DFT results

When a substitutional mercury impurity at the gallium site (site 3 of 6) in Ga₆AlP₆As in R3m, #160 (1 in 18) is calculated with DFT (r2SCAN), the lattice constant a is 3.890 Å, the lattice constant c is 66.77 Å, the mean distance from the doped site to its 4 nearest neighbours is 2.517 Å and the change in volume per atom is 0.938 %.